Relaxed structures from a DFT study of interstitial B near the interface of SiO2 on Si3N4

They can include metastable forms and reference structures, such as a clean host or a free molecule. Learned potentials proposed many of the starting structures, and made any amorphous part.

A periodic cell (BH11N81O75Si97, charge +3), relaxed in r2SCAN:
265
Lattice="11.3 0 0 0 11.3 0 0.0291 0.0511 25.4063" pbc="T T T"
O 8.402 9.134 0.037
O 6.127 10.213 0.078
O 9.526 5.519 0.152
Si 6.874 8.744 0.224
O 10.617 10.68 0.234
N 1.723 6.422 0.265
Si 3.18 9.686 0.251
N 10.687 7.955 0.485
Si 9.541 2.402 0.561
O 10.769 3.507 0.717
B 10.452 4.833 0.833
O 5.082 5.98 0.787
N 4.181 8.379 0.784
N 1.661 9.246 0.843
Si 2.11 1.302 0.992
Si 6.282 4.905 1.076
N 3.503 11.285 1.08
Si 5.438 11.038 1.235
N 8.193 3.164 1.272
Si 3.639 3.889 1.294
N 6.243 1.112 1.607
N 9.332 1.025 1.726
O 2.923 2.487 1.702
N 5.229 3.646 1.774
N 6.667 8.08 1.839
Si 10.685 11.265 1.757
Si 1.543 6.059 1.864
N 11.101 5.561 1.993
N 0.816 0.951 2.085
Si 7.783 1.656 2.055
Si 10.545 7.414 2.112
N 2.717 4.943 2.272
Si 5.032 8.439 2.332
N 7.274 5.425 2.412
Si 1.306 9.274 2.517
N 10.93 9.783 2.696
N 5.103 10.118 2.666
Si 5.546 2.232 2.765
Si 8.038 3.95 2.832
N 1.067 7.538 2.932
Si 7.458 7.068 3.001
Si 3.739 11.057 3.008
N 9.214 7.335 3.15
N 7.109 2.57 3.433
H 3.738 6.812 3.426
N 2.371 10.143 3.533
Si 10.958 4.607 3.552
N 4.35 1.285 3.679
Si 0.743 1.706 3.738
N 0.883 3.444 3.676
N 4.38 7.559 3.664
H 10.677 9.847 3.682
N 9.48 3.851 3.768
Si 2.388 4.256 3.813
H 9.772 1.865 4.019
N 10.486 1.206 4.305
N 2.423 5.732 4.627
N 6.824 7.437 4.613
N 11.139 5.972 4.666
Si 9.633 6.716 4.737
N 1.971 1.144 4.829
Si 1.287 6.909 4.777
N 3.405 3.563 4.971
Si 3.514 1.899 5.141
Si 1.862 10.732 5.135
H 7.401 2.428 5.243
N 8.391 5.555 5.163
Si 5.224 7.268 5.172
Si 8.992 4.011 5.512
N 0.279 10.407 5.62
Si 10.245 0.345 5.755
Si 3.272 5.045 5.941
N 8.059 2.678 5.985
N 4.834 5.709 5.994
Si 7.732 6.856 5.996
N 9.253 7.731 6.026
N 1.802 7.727 6.19
N 3.053 10.163 6.223
N 8.896 10.691 6.266
H 10.889 4.932 6.427
H 5.521 10.718 6.359
N 5.03 8.324 6.548
N 4.142 1.562 6.687
N 10.163 4.276 6.672
Si 3.326 8.547 6.814
Si 9.256 9.112 6.979
Si 4.27 11.156 6.971
N 10.739 0.903 7.249
N 2.207 5.186 7.312
Si 5.734 5.288 7.448
N 6.931 6.575 7.438
Si 0.312 10.664 7.365
Si 7.438 2.498 7.587
N 6.035 3.567 7.633
Si 1.769 6.808 7.755
N 7.643 9.198 7.756
Si 7.938 10.936 7.757
N 6.746 0.891 7.909
Si 6.281 8.171 7.897
N 10.735 9.325 7.962
N 1.6 0.209 8.121
Si 4.652 2.574 8.109
N 0.563 3.171 8.279
Si 10.225 3.793 8.288
N 3.123 7.692 8.304
Si 0.509 1.508 8.419
N 8.896 2.719 8.529
Si 1.931 4.086 8.628
N 4.19 10.851 8.678
N 4.816 5.551 8.837
N 3.239 3.112 8.87
N 0.525 6.971 8.927
N 8.842 11.194 9.184
Si 5.629 0.378 9.255
Si 0.215 8.632 9.323
Si 2.561 10.974 9.434
Si 4.247 7.027 9.467
N 5.558 8.165 9.475
Si 9.368 1.48 9.636
N 10.189 4.869 9.605
H 5.164 4.974 9.597
N 5.066 1.874 9.704
N 1.677 9.55 9.865
N 11.058 1.262 9.965
N 1.693 4.872 10.143
H 9.34 4.861 10.154
Si 0.214 5.756 10.221
N 6.439 10.648 10.293
Si 3.533 2.313 10.425
N 2.381 1.005 10.641
Si 8.024 11.176 10.697
N 10.883 8.704 10.9
Si 5.829 9.149 10.876
N 8.402 1.579 11.016
N 3.832 6.503 11.045
H 8.776 7.07 11.027
Si 0.619 0.859 11.391
Si 2.899 5.028 11.367
Si 1.165 9.214 11.483
N 3.653 3.488 11.703
N 11.137 6.265 11.841
Si 9.942 7.557 11.778
O 7.02 8.735 11.924
N 4.429 9.189 11.923
N 8.69 10.739 12.232
Si 3.745 7.643 12.343
N 0.953 10.682 12.282
N 2.011 8.005 12.403
Si 9.066 1.153 12.525
N 10.766 1.591 12.599
O 2.189 5.404 12.784
O 5.61 4.744 12.904
Si 1.119 6.612 12.952
Si 7.426 9.919 13.018
N 6.08 11.051 13.042
Si 4.547 3.535 13.246
N 9.596 8.172 13.328
Si 4.589 10.254 13.34
H 10.173 8.98 13.542
O 3.247 11.15 13.544
O 5.429 2.235 13.553
O 8.051 1.6 13.726
N 4.646 7.045 13.752
Si 1.689 10.744 13.827
Si 6.006 5.952 13.912
O 7.453 6.743 13.901
Si 6.501 1.131 13.978
Si 0.129 1.885 14.132
O 1.286 3.001 14.109
O 0.808 6.875 14.527
Si 8.408 7.928 14.539
O 0.853 0.527 14.647
O 3.639 3.733 14.612
O 1.531 9.406 14.687
N 7.56 9.427 14.662
N 4.827 9.532 14.906
O 10.323 2.285 15.215
O 6.173 5.136 15.316
Si 4.51 7.899 15.255
Si 2.284 3.237 15.384
O 6.357 0.515 15.488
Si 1.527 8 15.473
Si 6.27 10.17 15.636
O 3.043 7.59 15.84
O 9.14 7.741 15.964
O 2.455 1.825 16.225
O 5.634 7.375 16.331
O 1.523 4.3 16.394
Si 6.333 5.941 16.708
Si 10.275 1.994 16.801
O 10.524 5.737 16.813
O 0.827 8.212 16.905
O 8.765 1.534 17.078
Si 9.32 6.733 17.212
O 6.15 9.907 17.237
O 0.104 0.938 17.255
O 7.839 6.057 17.307
Si 1.712 0.871 17.367
Si 0.246 4.62 17.376
O 1.996 10.547 17.497
O 10.614 3.33 17.623
O 5.497 5.113 17.78
Si 1.268 9.217 18.11
O 4.706 2.769 18.405
Si 7.988 1.734 18.467
O 7.312 3.204 18.569
O 9.699 7.434 18.645
Si 5.834 10.73 18.595
O 6.849 0.653 18.669
O 2.283 1.558 18.732
Si 5.845 3.873 18.738
O 4.385 0.123 18.763
O 0.734 5.085 18.843
O 11.158 9.643 18.798
Si 3.848 1.607 19.135
O 2.183 8.353 19.188
Si 10.009 8.762 19.522
O 9.097 1.393 19.596
O 8.598 9.517 19.74
O 6.043 9.783 19.908
O 5.812 4.549 20.212
O 3.969 6.54 20.284
Si 0.86 4.921 20.432
Si 2.603 7.421 20.456
O 3.974 2.029 20.703
O 1.946 3.76 20.728
Si 7.393 9.798 20.791
O 1.425 6.379 20.926
Si 9.006 0.889 21.117
Si 4.944 5.543 21.13
O 10.594 8.619 21.061
O 10.777 4.441 21.204
O 7.688 11.275 21.439
Si 3.22 3.183 21.528
O 10.262 11.263 21.532
O 2.944 8.419 21.722
O 9.063 2.289 21.92
O 4.069 4.488 22.029
O 7.306 8.689 21.983
O 5.938 6.398 22.09
Si 10.838 9.871 22.073
Si 10.117 3.441 22.311
O 1.111 10.22 22.326
O 2.717 2.417 22.859
Si 6.914 7.406 22.876
Si 2.194 9.185 22.894
O 11.307 2.63 23.073
O 9.24 4.252 23.412
O 8.276 6.648 23.391
O 10.151 9.411 23.486
Si 1.449 2.881 23.702
O 1.486 4.563 23.772
O 1.276 8.126 23.753
O 3.709 6.577 24.007
O 3.189 9.846 24.039
Si 8.489 5.333 24.3
N 6.179 7.845 24.39
Si 2.6 5.479 24.509
H 9.51 1.904 24.623
O 1.565 1.874 25.005
O 7.075 4.938 25.02
Si 4.776 7.191 25.09
Si 9.962 9.372 25.063
O 3.463 4.263 25.159
Si 1.027 7.97 25.314

A periodic cell (BH11N81O75Si97, charge +2, net moment 1 μB), relaxed in r2SCAN:
265
Lattice="11.3 0 0 0 11.3 0 0.0291 0.0511 25.4063" pbc="T T T"
O 5.973 10.245 0.049
O 9.599 5.55 0.124
Si 6.806 8.821 0.145
O 10.569 10.838 0.181
N 1.548 6.491 0.308
Si 3.107 9.667 0.293
N 10.469 8.205 0.398
Si 9.415 2.42 0.51
O 10.679 3.445 0.57
B 10.479 4.801 0.838
O 5.082 5.978 0.758
N 4.123 8.37 0.811
N 1.578 9.258 0.89
Si 2.099 1.329 1.02
Si 6.284 4.902 1.07
N 3.452 11.291 1.104
Si 5.368 11.072 1.245
N 8.116 3.195 1.297
Si 3.58 3.957 1.337
N 6.206 1.128 1.623
Si 10.676 0.065 1.726
N 9.283 1.062 1.736
O 2.914 2.511 1.722
N 5.189 3.67 1.766
N 6.668 8.126 1.783
Si 1.396 6.106 1.938
N 11.159 5.331 2.013
Si 9.742 8.53 1.958
N 0.81 0.969 2.12
Si 7.736 1.683 2.093
N 2.664 4.995 2.306
Si 5.023 8.45 2.324
N 7.246 5.444 2.421
Si 1.345 9.155 2.577
N 10.895 9.779 2.695
N 5.068 10.127 2.67
Si 5.5 2.263 2.769
Si 8.023 3.979 2.867
Si 7.42 7.086 2.986
Si 3.703 11.059 3.024
N 9.152 7.434 3.111
N 1.367 7.523 3.065
H 3.666 6.901 3.422
N 7.059 2.598 3.462
Si 10.973 4.569 3.528
N 2.334 10.162 3.551
N 4.326 1.281 3.686
N 4.421 7.534 3.656
H 10.68 9.927 3.689
Si 0.758 1.707 3.792
N 0.903 3.414 3.797
N 9.486 3.796 3.778
Si 2.397 4.263 3.841
H 9.797 1.873 4.038
N 10.486 1.175 4.308
N 11.165 5.978 4.633
Si 9.683 6.757 4.627
N 6.817 7.452 4.609
N 2.451 5.696 4.711
Si 1.341 6.906 4.751
N 1.976 1.125 4.887
N 3.452 3.542 4.978
N 8.43 5.579 5.074
Si 3.521 1.886 5.157
H 7.428 2.446 5.237
Si 5.231 7.241 5.171
Si 1.871 10.715 5.159
Si 9.009 4.038 5.497
N 0.28 10.386 5.629
Si 10.253 0.333 5.76
Si 7.775 6.858 5.944
N 8.079 2.701 5.988
Si 3.313 5.005 5.968
N 4.874 5.681 6.007
N 9.289 7.739 5.969
N 1.828 7.707 6.215
N 3.067 10.141 6.242
N 8.908 10.68 6.269
H 5.537 10.693 6.375
H 10.797 5.07 6.457
N 5.043 8.294 6.561
N 4.162 1.542 6.706
N 10.121 4.361 6.707
Si 3.339 8.52 6.826
Si 9.276 9.09 6.956
Si 4.284 11.135 6.979
N 10.747 0.888 7.257
N 2.265 5.166 7.357
Si 5.783 5.273 7.441
N 6.988 6.557 7.404
Si 0.318 10.646 7.372
Si 7.46 2.488 7.581
N 6.057 3.546 7.647
Si 1.803 6.786 7.757
N 7.671 9.176 7.754
Si 7.959 10.913 7.759
N 6.773 0.874 7.915
Si 6.313 8.14 7.878
N 10.745 9.304 7.966
N 1.609 0.197 8.126
Si 4.671 2.558 8.117
N 0.571 3.167 8.263
Si 10.233 3.802 8.289
N 3.148 7.676 8.33
Si 0.523 1.503 8.41
N 8.919 2.708 8.528
Si 1.948 4.065 8.64
N 4.207 10.836 8.691
N 4.879 5.537 8.843
N 3.253 3.086 8.887
N 0.551 6.944 8.936
N 8.868 11.178 9.185
Si 5.652 0.364 9.255
Si 0.229 8.605 9.319
Si 2.577 10.958 9.432
Si 4.282 7.007 9.461
N 5.599 8.141 9.471
Si 9.391 1.468 9.627
N 10.206 4.851 9.631
H 5.241 4.971 9.604
N 5.089 1.857 9.718
N 1.685 9.537 9.864
N 11.081 1.259 9.964
N 1.705 4.837 10.165
H 9.375 4.806 10.203
Si 0.236 5.737 10.23
N 6.465 10.633 10.293
Si 3.555 2.291 10.433
N 2.4 0.983 10.652
Si 8.049 11.163 10.692
N 10.897 8.679 10.901
Si 5.858 9.131 10.861
N 8.426 1.566 11.013
N 3.857 6.483 11.042
H 8.791 7.042 11.053
Si 0.642 0.844 11.382
Si 2.921 5.01 11.369
Si 1.176 9.198 11.478
N 3.67 3.467 11.715
Si 9.964 7.536 11.787
N 11.161 6.247 11.854
O 7.041 8.723 11.927
N 4.454 9.175 11.91
N 8.711 10.728 12.233
Si 3.766 7.631 12.329
N 0.96 10.664 12.281
N 2.033 7.995 12.403
Si 9.088 1.141 12.519
N 10.788 1.579 12.594
O 2.223 5.396 12.793
O 5.626 4.73 12.91
Si 1.147 6.6 12.953
Si 7.443 9.911 13.014
N 6.098 11.045 13.035
Si 4.56 3.523 13.251
N 9.615 8.158 13.337
Si 4.607 10.246 13.321
H 10.19 8.969 13.548
O 3.261 11.137 13.528
O 5.447 2.227 13.561
O 8.072 1.591 13.72
N 4.669 7.04 13.742
Si 1.705 10.729 13.819
Si 6.022 5.944 13.909
O 7.471 6.73 13.897
Si 6.522 1.122 13.972
Si 0.152 1.875 14.123
O 1.307 2.993 14.105
O 0.833 6.864 14.529
Si 8.418 7.92 14.539
O 0.877 0.519 14.641
O 3.656 3.718 14.624
O 1.55 9.398 14.693
N 7.571 9.42 14.662
N 4.839 9.532 14.892
O 10.344 2.282 15.2
Si 4.532 7.899 15.238
O 6.185 5.134 15.318
Si 2.292 3.232 15.387
O 6.375 0.51 15.482
Si 1.555 7.988 15.471
Si 6.277 10.167 15.633
O 3.073 7.58 15.831
O 9.132 7.727 15.973
O 2.446 1.824 16.239
O 5.666 7.392 16.31
O 1.529 4.303 16.386
Si 6.33 5.948 16.706
Si 10.27 1.99 16.784
O 10.512 5.714 16.795
O 0.864 8.182 16.909
O 8.742 1.569 17.028
O 0.084 0.917 17.241
Si 9.316 6.712 17.214
O 6.132 9.919 17.237
O 7.83 6.045 17.322
Si 1.694 0.863 17.371
Si 0.248 4.613 17.368
O 1.994 10.542 17.494
O 10.629 3.315 17.613
O 5.437 5.152 17.759
Si 1.267 9.21 18.109
Si 7.943 1.792 18.403
O 4.634 2.806 18.422
O 7.241 3.248 18.472
O 6.832 0.688 18.627
O 9.718 7.404 18.642
Si 5.822 10.76 18.588
O 2.244 1.547 18.745
Si 5.782 3.91 18.716
O 11.128 9.641 18.727
O 4.372 0.151 18.761
O 0.724 5.085 18.833
Si 3.808 1.62 19.156
O 2.159 8.376 19.226
O 9.049 1.517 19.542
Si 10.008 8.756 19.49
O 8.578 9.474 19.698
O 6.046 9.835 19.909
O 5.795 4.581 20.187
O 3.941 6.558 20.304
Si 0.844 4.916 20.426
Si 2.569 7.426 20.493
O 3.937 2.024 20.726
O 1.948 3.772 20.709
Si 7.407 9.8 20.778
O 1.385 6.379 20.921
Si 9.04 0.94 21.037
O 10.63 8.674 21.014
Si 4.93 5.556 21.136
O 10.769 4.427 21.189
O 10.372 0.056 21.271
O 7.774 11.27 21.4
Si 3.196 3.197 21.549
O 2.883 8.381 21.79
O 9.07 2.29 21.913
Si 10.887 9.995 21.939
O 4.071 4.487 22.023
O 7.281 8.696 21.964
O 5.935 6.399 22.085
Si 10.101 3.459 22.325
O 1.155 10.275 22.26
O 2.672 2.466 22.885
Si 6.887 7.426 22.885
Si 2.128 9.19 22.937
O 11.275 2.643 23.105
O 10.098 9.708 23.327
O 9.193 4.303 23.362
O 8.264 6.712 23.421
Si 1.41 2.924 23.749
O 1.409 4.606 23.788
O 1.117 8.225 23.793
O 3.591 6.616 24.055
O 3.118 9.842 24.081
Si 8.526 5.389 24.322
N 6.093 7.876 24.359
H 9.221 1.897 24.597
Si 2.458 5.551 24.592
Si 9.852 9.598 24.885
O 1.554 1.891 25.027
O 7.105 4.98 25.026
Si 4.715 7.197 25.099
O 8.268 9.419 25.091
O 3.343 4.328 25.207
Si 0.838 8.034 25.364

A periodic cell (BH11N81O75Si97, charge +1), relaxed in r2SCAN:
265
Lattice="11.3 0 0 0 11.3 0 0.0291 0.0511 25.4063" pbc="T T T"
O 8.444 8.889 0.015
O 6.297 10.15 0.156
O 10.522 10.68 0.233
O 9.031 5.919 0.291
N 1.778 6.454 0.345
Si 6.892 8.642 0.252
Si 3.235 9.7 0.3
Si 9.224 2.373 0.448
O 10.38 3.522 0.431
N 10.735 7.896 0.435
O 5.088 5.848 0.769
N 4.184 8.312 0.826
N 1.679 9.265 0.849
Si 6.277 4.719 1.041
B 0.106 3.99 1.146
N 3.778 11.116 1.095
Si 1.305 2.362 1.16
N 7.971 3.134 1.297
Si 3.609 3.872 1.333
Si 5.496 10.881 1.318
Si 9.978 6.652 1.357
N 6.245 0.991 1.716
N 9.239 1.034 1.67
O 2.816 2.501 1.725
N 5.185 3.513 1.746
Si 10.644 0.013 1.754
N 6.637 7.977 1.835
N 11.235 5.321 1.907
Si 1.623 6.165 1.977
Si 7.722 1.597 2.147
N 0.608 1.156 2.153
N 2.773 4.974 2.35
N 7.15 5.315 2.439
Si 5.023 8.39 2.382
Si 1.256 9.239 2.529
Si 5.497 2.142 2.786
N 10.971 9.938 2.752
N 5.176 10.019 2.83
Si 7.977 3.9 2.876
N 9.189 7.109 2.868
H 10.211 9.277 2.878
Si 3.741 11.006 2.895
Si 7.401 6.945 2.954
N 1.393 7.553 3.047
N 7.061 2.525 3.517
H 3.745 6.729 3.456
N 2.332 10.205 3.484
Si 10.982 4.601 3.575
N 4.298 1.236 3.68
N 9.491 3.82 3.734
N 4.399 7.459 3.696
Si 0.683 1.717 3.847
N 0.901 3.449 3.799
Si 2.423 4.246 3.862
H 9.697 1.862 4.103
N 10.439 1.267 4.436
Si 9.656 6.739 4.519
N 11.166 6.011 4.593
N 6.845 7.39 4.585
N 2.426 5.678 4.731
Si 1.362 6.935 4.727
N 1.931 1.144 4.906
N 3.45 3.523 5.006
Si 3.507 1.853 5.132
N 8.45 5.553 5.084
Si 1.872 10.713 5.094
H 7.437 2.439 5.234
Si 5.257 7.209 5.17
Si 9.024 4.021 5.492
N 0.309 10.388 5.659
Si 10.269 0.296 5.781
N 9.286 7.769 5.844
Si 7.798 6.838 5.927
N 8.084 2.703 5.991
Si 3.315 4.994 5.978
N 4.88 5.66 6.019
N 1.842 7.703 6.211
N 3.075 10.136 6.209
N 8.91 10.668 6.272
H 5.554 10.677 6.396
H 10.786 5.098 6.461
N 5.07 8.273 6.556
N 4.163 1.525 6.696
N 10.149 4.348 6.693
Si 3.357 8.522 6.798
Si 9.3 9.076 6.903
Si 4.284 11.12 6.962
N 10.741 0.846 7.3
N 2.273 5.166 7.372
Si 5.801 5.256 7.44
N 7.016 6.538 7.396
Si 0.356 10.628 7.374
Si 7.473 2.474 7.578
N 6.066 3.529 7.654
N 7.704 9.143 7.748
Si 1.821 6.79 7.752
Si 7.982 10.885 7.76
N 6.798 0.856 7.919
Si 6.336 8.123 7.867
N 10.761 9.276 7.95
N 1.634 0.193 8.139
Si 4.673 2.539 8.099
N 0.585 3.15 8.264
Si 10.252 3.787 8.276
N 3.166 7.683 8.319
Si 0.533 1.483 8.411
N 8.935 2.7 8.525
Si 1.956 4.056 8.639
N 4.218 10.821 8.686
N 4.902 5.535 8.847
N 3.267 3.084 8.887
N 0.574 6.941 8.944
Si 5.662 0.352 9.24
N 8.884 11.156 9.194
Si 0.235 8.599 9.312
Si 4.296 7.008 9.448
Si 2.597 10.952 9.435
N 5.619 8.134 9.467
Si 9.409 1.452 9.613
N 10.218 4.85 9.615
H 5.259 4.971 9.61
N 5.096 1.842 9.709
N 1.693 9.535 9.87
N 11.095 1.257 9.972
N 1.708 4.823 10.17
H 9.381 4.804 10.177
Si 0.246 5.733 10.223
N 6.473 10.63 10.294
Si 3.57 2.287 10.426
N 2.418 0.981 10.665
Si 8.056 11.162 10.688
N 10.9 8.679 10.899
Si 5.866 9.128 10.854
N 8.437 1.564 11
N 3.86 6.489 11.036
H 8.793 7.04 11.056
Si 0.655 0.85 11.382
Si 2.928 5.013 11.361
Si 1.176 9.203 11.476
N 3.684 3.473 11.71
Si 9.969 7.536 11.784
N 11.166 6.246 11.852
O 7.041 8.727 11.935
N 4.461 9.176 11.909
N 8.711 10.735 12.238
Si 3.765 7.635 12.324
N 0.956 10.668 12.284
N 2.035 8.002 12.404
Si 9.09 1.149 12.509
N 10.789 1.586 12.598
O 2.231 5.404 12.789
O 5.634 4.745 12.919
Si 1.152 6.605 12.949
Si 7.438 9.925 13.011
N 6.093 11.058 13.033
Si 4.561 3.539 13.247
N 9.622 8.162 13.337
Si 4.607 10.25 13.316
H 10.195 8.977 13.536
O 3.265 11.145 13.526
O 5.442 2.244 13.575
O 8.066 1.608 13.706
N 4.662 7.048 13.752
Si 1.706 10.746 13.814
Si 6.022 5.961 13.917
O 7.471 6.75 13.91
Si 6.521 1.136 13.966
Si 0.14 1.891 14.128
O 1.27 3.037 14.123
O 0.837 6.875 14.527
Si 8.423 7.944 14.539
O 0.895 0.547 14.641
O 3.644 3.747 14.611
O 1.547 9.416 14.683
N 7.568 9.439 14.66
N 4.84 9.543 14.894
O 10.316 2.271 15.203
Si 4.522 7.912 15.247
O 6.193 5.153 15.327
Si 2.281 3.278 15.384
O 6.38 0.526 15.479
Si 1.541 8.012 15.468
Si 6.276 10.184 15.634
O 3.058 7.607 15.844
O 9.134 7.781 15.978
O 2.446 1.87 16.229
O 5.649 7.4 16.326
O 1.532 4.356 16.39
Si 6.344 5.968 16.715
Si 10.268 2.032 16.796
O 10.52 5.79 16.816
O 0.822 8.24 16.888
O 8.758 1.603 17.107
Si 9.32 6.785 17.235
O 6.136 9.947 17.24
O 0.091 0.973 17.252
O 7.844 6.092 17.324
Si 1.699 0.907 17.361
Si 0.25 4.674 17.371
O 1.978 10.585 17.477
O 10.624 3.377 17.589
O 5.492 5.143 17.773
Si 1.227 9.265 18.093
O 4.688 2.814 18.417
Si 7.989 1.79 18.505
O 7.295 3.253 18.611
Si 5.826 10.786 18.596
O 6.849 0.703 18.656
O 2.258 1.595 18.726
O 9.687 7.497 18.662
O 11.101 9.711 18.734
O 4.376 0.183 18.756
Si 5.822 3.92 18.761
O 0.714 5.137 18.837
Si 3.82 1.657 19.146
O 2.116 8.417 19.186
Si 9.988 8.842 19.534
O 9.093 1.45 19.635
O 8.566 9.571 19.768
O 6.027 9.86 19.917
O 5.763 4.621 20.213
O 3.852 6.555 20.211
Si 0.779 4.993 20.44
Si 2.526 7.478 20.46
O 3.901 2.09 20.706
O 1.849 3.816 20.74
Si 7.365 9.873 20.827
O 1.331 6.456 20.918
O 10.617 8.742 21.044
Si 4.845 5.609 21.099
Si 8.989 0.991 21.18
O 10.659 4.567 21.164
O 7.671 0.057 21.454
Si 3.13 3.237 21.537
O 10.247 0.067 21.61
O 2.907 8.458 21.71
O 8.961 2.431 21.93
O 3.995 4.54 21.992
O 5.787 6.546 22.006
O 7.229 8.777 22.012
Si 10.844 9.955 22.121
Si 10.032 3.588 22.325
O 1.122 10.256 22.384
O 2.63 2.48 22.864
O 11.255 2.732 22.934
Si 6.802 7.46 22.856
Si 2.204 9.195 22.949
O 8.138 6.609 23.225
O 9.302 4.405 23.522
O 10.127 9.437 23.481
Si 1.348 2.994 23.666
O 1.432 4.671 23.746
O 1.295 8.114 23.772
O 3.706 6.544 24.027
O 3.24 9.8 24.059
Si 8.356 5.436 24.317
N 6.144 7.794 24.408
H 9.041 1.896 24.514
Si 2.564 5.505 24.568
O 6.976 4.804 24.917
O 1.317 2.066 24.992
Si 9.978 9.318 25.074
O 3.352 4.234 25.196
Si 4.762 7.124 25.153
Si 1.085 7.988 25.359
